First-principles data

InSbCl$_{6}$ (space group P312), O$_\text{i}$ (q = 0), simulation box of 24 atoms | r²SCAN+D3(BJ) | maximum host-atom displacement: 0.841 angstrom
TiRuSi (space group Pnma), Li$_\text{i}$ (q = 0), simulation box of 24 atoms | DFT-r2SCAN | maximum host-atom displacement: 0.323 angstrom
HfSnGe$_{2}$O$_{8}$ (space group Imm2), H$_\text{i}$ (q = 0), simulation box of 36 atoms | DFT-r2SCAN | maximum host-atom displacement: 0.223 angstrom
TlCdAsBr$_{6}$ (space group P312), Br$_\text{i}$ (q = 0), simulation box of 27 atoms | DFT-PBEsol | maximum host-atom displacement: 3.144 angstrom